crystal & space group & system & method & remark & result \\
\hline
Hf1 O4 Zr1 & Pc & carbon replacing oxygen next to aluminum replacing zirconium, polar orthorhombic phase, Hf and Zr in alternate (001) planes, charge 0, spin 1/2, on the O site with 1 Hf and 2 Zr at a mean 2.11 Å, about C1 symmetry, nucleus: Al with 3 O at 1.77 to 1.85 Å and 1 C at 1.94 Å, part of the defect, 1.94 Å from the atom with the most spin & PBEsol on HSE06 geometries & the isotropic part lacks core polarization & ²⁷Al isotropic hyperfine coupling constant -43.5 MHz; axial part b of the aluminum-27 hyperfine interaction (A∥ = A$_{iso}$ + 2b) 1.80 MHz \\
Ru & P63/mmc & B-C pair (interstitial B and interstitial C), 96-site supercell, 2.74 Å apart, sharing 2 host neighbours, B beside 6 Ru, C beside 6 Ru & RPBE on rescaled r²SCAN geometries & not checked against measurements; may not be converged with the cell's size & E$_{bind}$ (> 0 attractive, < 0 repulsive) -0.204 eV \\
non-crystalline SiOCN with 11 atom % H (represented by Si$_{40}$O$_{40}$N$_{18}$C$_{10}$H$_{14}$) & - & reaction Si-O + HBr → Si-Br + H-O of one molecule with one Si-O bond, d(Si–O) = 1.64 Å at a single typical bond before the molecule adsorbs, attacked Si: 2 O, 2 C, leaving O: 2 Si, 120° to the bond & r²SCAN+rVV10 & the glass is a bond-switching model & Bader charge on Si at the site of attack 2.98 e; net Bader charge on the departing O -1.63 e \\
nitrogen on the oxygen site near the interface of a-Al$_2$O$_3$ on a-InGaZnO$_4$ & - & 0.4 Å deep in the a-Al$_2$O$_3$ layer measured from interface 2, bonded to 2 Al and 2 In & TASK & one site in one model; a metastable level in HSE06; includes a wider rearrangement of the stack; the same calculation in HSE06 missed its lab check & +1/0 CTL referenced to the VBM of amorphous InGaZnO$_4$ 1.24 eV \\
gas-phase ligand exchange Ir(EtCp)(CO)2 + AlCl3 → IrCl(CO)2 + Al(EtCp)Cl2 & - & - & ωB97M-V//ωB97X-D3(BJ) & not checked against measurements & enthalpy of reaction at 298 K 153.4 kJ mol⁻¹; reaction Gibbs energy Δ$_r$G at 100 °C and 1 bar 146.3 kJ mol⁻¹; reaction Gibbs energy Δ$_r$G at 200 °C and 1 bar 144.4 kJ mol⁻¹; reaction Gibbs energy Δ$_r$G at 300 °C and 1 bar 142.6 kJ mol⁻¹; reaction Gibbs energy Δ$_r$G at 400 °C and 1 bar 140.7 kJ mol⁻¹ \\
amorphous SiO$_2$ with 4.1 OH/nm² & - & band of the antisymmetric C-H stretch of CH2 bonded to C and Si (mixed with the C-H stretch of CH2 bonded to two C; one mode per cell) at the reacting site before the step O-H* + O-Si(nPr)Cl2* → (O)2Si(nPr)Cl* + HCl (earlier: Si(nPr)Cl3 binds at O-H and loses Cl as HCl), supercell cross-section 1.5 nm² & DFT-PBEsol & one small patch, and a learned potential made the glass & bond length averaged over the stretching bonds 1.108 Å \\
Ga on Si's site near the interface of Si3N4 on the polar faces of Al0.25Ga0.75N & - & 5.0 Å into the amorphous Si3N4 from interface 2, the N face, (000-1), of Al0.25Ga0.75N against Si3N4, at a site bonded to 4 N & DFT-HSE06 & one site in one model; shallow levels aren't counted & q(E$_F$ = E$_{VBM}$), Al$_{0.25}$Ga$_{0.75}$N 0.00 e; q (E$_F$ at Al$_{0.25}$Ga$_{0.75}$N CBM) -1 e \\
4H-SiC(000-1), with one H on each top C atom, after replacing 9.2 H per nm² by Cl & - & 0.98 nm² cell & r²SCAN+rVV10 & a rebuilt layer, which a real surface needn't reach; on the hexagonally stacked one of this polytype's two terraces; this method missed its lab check on level shifts & ΔE$_{vac}$ vs. the unmodified surface (referenced to the potential deep in the slab) 2.70 eV \\
Na-doped CdTe (F-43m, 9.0×10²⁰ cm⁻³, 6.25% of Cd sites substituted) & - & neutral dopants in a periodic supercell, lattice constants fixed at the undoped r2SCAN+rVV10 values, without SOC & LAK on r²SCAN geometries & not checked against measurements & penetration of the Fermi level into the valence band 0.175 eV; E$_C$ − E$_F$ 1.703 eV \\
amorphous GaZnO_x (Ga/Zn = 1/5) & - & Zn atom (bonded to 3 O and 1 H; to 4 O without the defect; 1.66 Å from the defect) at an O vacancy holding one H (charge -1; as H on metal; the missing O was bonded to 5 Zn; nearest metals Zn at 2.0 Å, Zn at 2.0 Å, Zn at 2.2 Å, Zn at 2.4 Å and Zn at 2.5 Å) & LAK on r²SCAN geometries & such values missed their lab check; a learned potential made the glass; it may ionize in a larger cell; metals trap two of the electrons, and in HSE06 such forms are almost never as stable as charge +1 & QCC C_Q for Zn-67 17.0 MHz \\
aqueous cleavage of the Si-O bond of Si(OSiH3)2(O⁻)-OSiH3 (a cluster model of SiO2 in an alkali) by HF with H3O⁺ & - & associative mechanism, 3 additional explicit waters, preformed etchant complex at 1 mol/L & ωB97M-V/SMD//B3LYP-D4 & this method missed its lab check & gas-phase ΔE$_{el}$ part of the activation Gibbs energy at 25 °C 31.3 kJ mol⁻¹; implicit-solvent correction to the activation free energy at 25 °C -14.6 kJ mol⁻¹; zero-point vibrational energy (ZPVE) contribution to the Gibbs energy of activation at 25 °C 9.3 kJ mol⁻¹; thermal correction to ΔH‡ at 25 °C (ZPE not included) -6.5 kJ mol⁻¹; −TΔS‡ at 25 °C 17.2 kJ mol⁻¹ \\
TiCl$_4$(ads) on Al$_3$Ti(110) (Al-term., 7.1 CH$_3$/nm² preadsorbed) & - & cell cross-section 1.4 nm^2 & rev-vdW-DF2 & the layer has a lower arrangement that the search missed; the layer is metastable & maximum Ti–Cl bond distance in the adsorbate 2.19 Å \\
monoclinic HfO$_2$ & P2$_1$/c & tantalum replacing hafnium next to lutetium replacing hafnium, most stable geometry for each charge state & DD-r²SCAN & the supercell may bias an open shell's anisotropy; not checked against measurements & gradient of formation energy against tensile biaxial strain, (001) plane, charge +1, p-type limit (E$_F$ at VBM) -31 meV/%; slope of defect formation energy vs. tensile strain, uniaxial stress along [100], charge +1, Fermi level at the valence band edge 5 meV/% \\
bimolecular gas-phase exchange Sn(CH$_3$)Cl$_3$ + Al(CH$_3$)$_3$ → Sn(CH$_3$)$_2$Cl$_2$ + Al(CH$_3$)$_2$Cl & - & - & transition-state theory with Eckart tunneling on ωB97M-V//ωB97X-D3(BJ) & not checked against measurements; overstated, as the saddle lies below the reactants & log₁₀ reaction probability per collision (100 °C, high-pressure limit) -7.0; log₁₀ reaction probability per collision (200 °C, high-pressure limit) -6.8; log₁₀ reaction probability per collision (300 °C, high-pressure limit) -6.6; log₁₀ reaction probability per collision (400 °C, high-pressure limit) -6.5 \\
monoclinic ZrO2 & P21/c & Cl on O's site next to La on Zr's site, charge -1, spin 1/2, on the O site with 3 Zr at a mean 2.09 Å, about C1 symmetry, nucleus: Cl with 2 Zr at 2.46 to 2.49 Å, 2 O at 2.60 to 2.67 Å and 1 La at 2.78 Å, part of the defect, 2.49 Å from the atom with the most spin & PBEsol on HSE06 geometries & the isotropic part lacks core polarization; in a test radical the isotropic part was over 25% off the all-electron value & ³⁵Cl isotropic HFCC -1.76 MHz; b(³⁵Cl) (with A∥ = a + 2b) -0.34 MHz \\
amorphous InGaZnO_x (In/Ga/Zn molar ratio 3/1/1) & - & O atom (bonded to 3 In; 2.73 Å from the defect) at an O vacancy with one H 4.0 Å away (charge -1; as H on metal; the missing O was bonded to 2 In and 2 Zn; the metals nearest to the vacant site are Ga at 1.6 Å, In at 1.6 Å, Zn at 2.1 Å, Ga at 3.2 Å and Zn at 3.4 Å) & HSE06 on r²SCAN geometries & such values missed their lab check; a learned potential made the glass; it may ionize in a larger cell; metals trap two of the electrons, and in HSE06 such forms are almost never as stable as charge +1 & ¹⁷O NMR quadrupolar coupling parameter C_Q 6.32 MHz \\
amorphous InGaO_x (In/Ga = 1/2) & - & In atom (neighbours O at 2.09, 2.11, 2.11, 2.15 and 2.31 Å; nearest metal Ga at 3.09 Å; 4.06 Å from the defect) at an O vacancy holding one H (charge 0; as H on metal; the missing O was bonded to 2 In and 2 Ga; nearest metals Ga at 1.7 Å, Ga at 2.3 Å, In at 2.4 Å, In at 2.6 Å and Ga at 3.6 Å) & HSE06 on r²SCAN geometries & not checked against measurements; a learned potential made the glass; it may ionize in a larger cell; this method's Ga and In couplings were 30 to 70% too small in two measured radicals; the isotropic part lacks core polarization; this form is never the stable one in HSE06 & ¹¹⁵In isotropic hyperfine coupling constant 105 MHz; ¹¹⁵In hyperfine coupling tensor principal component (smallest in magnitude) 102 MHz; middle eigenvalue of the In-115 hyperfine matrix (ordered by magnitude) 103 MHz; ¹¹⁵In hyperfine interaction along the principal axis of strongest coupling 110 MHz \\
Ga1 N1 & - & fluorine at an interstitial site next to arsenic replacing nitrogen, charge 0, spin 1/2, about Cs symmetry, nucleus: As with 1 F at 2.15 Å and 4 Ga at 2.30 to 2.40 Å, part of the defect and with the most spin & DFT-HSE06 & this charge is never the stable one; the isotropic part lacks core polarization; in a test radical the isotropic part was over 25% off the all-electron value & ⁷⁵As isotropic hyperfine coupling constant a$_{iso}$ 51.1 MHz; axial hyperfine interaction parameter b for ⁷⁵As (where A∥ = a + 2b) 172 MHz \\
clean (0001) surface of β-Si$_3$N$_4$ & - & C atom (bonded to H and 2 C; one of 4 alike) of intact adsorbed ZrCp(NMe2)3, adsorption density 0.67 nm⁻² & r²SCAN on r²SCAN+rVV10 geometries & the surface is metastable, as it has a lower form; partly dissociated, with a bond stretched by over 18% & ground-state Bader charge of C 0.02 e; q$_{Bader}$(C) with the core hole (hole charge included) -1.23 e; change in adsorbate Bader electron population from the ground state to the core-hole state (overestimates electron transfer) 0.23; max–min spread in initial-state C 1s chemical shifts among like atoms 0.16 eV \\
extra Ga atom at an interstitial site near the amorphous HfO$_2$/amorphous In$_3$GaZn$_2$O$_8$ interface & - & 3.5 Å into the amorphous HfO2 from interface 1, bonded to 5 O at charge +3, bonded to 1 Hf + 3 O at charge +1 & DFT-HSE06 & one site in one model; shallow levels aren't counted & stable charge state across the a-In$_3$GaZn$_2$O$_8$ band gap 3 e \\
V_O–N complex near the a-HfO$_2$/a-SiO$_2$ interface & - & 2.7 Å into the a-HfO$_2$ from interface 1 & DFT-HSE06 & one site in one model; shallow levels aren't counted; the passivant doesn't stay bonded at the defect; the defect moves or rebonds away from this site; includes a wider rearrangement of the stack; a more oxidized form may be more stable & stable charge state at the VBM of amorphous HfO$_2$ 5 e; charge state of lowest formation energy at the conduction band minimum of amorphous HfO$_2$ -1 e \\
As$_2$Se$_3$ glass & - & one triplet O2 molecule, at the bottleneck of one simulation cell, centered 1.79 Å from the nearest atom of the unperturbed glass, shortest guest–host contact O···Se 2.81 Å & rev-vdW-DF2 on r²SCAN+rVV10 geometries & not checked against measurements; a learned potential made the glass; the search can miss sites where the gas takes an electron or reacts; a lower path may be missing; the top is approximate, as no saddle converged & activation energy of permeability (peak of the lowest-barrier path across the glass, gas-phase reference) 0.50 eV; activation energy for diffusion, from the most stable site to the top of the easiest path through the glass 0.67 eV \\
the aqueous cleavage of the Si-O bond of Si(OH)3-OSi(OH)3 (a cluster model of SiO2) by HF & - & 6 further explicit waters, etchant at 1 mol/L, associative path & ωB97M-V/C-PCM//B3LYP-D4 & this method missed its lab check & Δ‡G at 25 °C (greatest increase from the reactants or any preceding local minimum) 55.5 kJ mol⁻¹; log10 of the pseudo-first-order Eyring rate constant per bond in s⁻¹ at 25 °C and 1 mol/L etchant 3.1 \\
AlAs & F-43m & in compression along [100], other stresses relaxed & DFT-PBEsol & - & compressive true stress σ$_{true}$ at 24% compressive strain 6.80 GPa \\